Computed values

r2SCAN run on W3Rh3Pt2 in Pmmm finished: reflectivity for light of wavelength 450 nm = 64 %, reflectivity for light of wavelength 550 nm = 66 %, reflectivity for light of wavelength 633 nm = 67 %, reflectivity for light of wavelength 650 nm = 67 %
r2SCAN run on Fe-Co compound Fe3Co5 in I4mm finished: reflectivity for light of wavelength 450 nm = 51 %, reflectivity for light of wavelength 550 nm = 53 %, reflectivity for light of wavelength 633 nm = 56 %, reflectivity for light of wavelength 650 nm = 56 %